Ca2Ge3O8 (C2/m) by HSE06 hybrid DFT => formation energy -2.23 eV/atom